Calculated properties

r2SCAN with independent particles and r2SCAN's gap, where absorption reaches 1 per μm run on Cu2SrO3 in Cmmm, gap: own, wavelength: 589, thickness: 500 (remark: by direct transitions alone, 0.32 eV above the indirect gap) finished: photon energy at which the absorption coefficient reaches 1 μm⁻¹ = 1.35 eV
DFT (r2SCAN) run on LaMn2Ni3 in P6/mmm finished: largest atom-resolved magnetic moment = 3.56 Bohr magnetons, saturation magnetization = 1.05 T, magnitude of the spin polarization at the Fermi level = 34 %, energy gain of the FM state over the most stable alternative spin configuration = 34 meV per magnetic atom
r2SCAN+rVV10 run on FeLiP in P4/nmm finished: largest atom-resolved magnetic moment = 2.32 Bohr magnetons, saturation magnetization = 0.00 T, magnitude of the spin polarization at the Fermi level = 0.0 %, energy gain of the FM state over the most stable alternative spin configuration = -151 meV per magnetic atom
DFT-PBE run on SbBO3 in C2 finished: density = 3.13 g cm⁻³, energy relative to competing phases = 25 meV per atom, E_coh = 5.49 eV/atom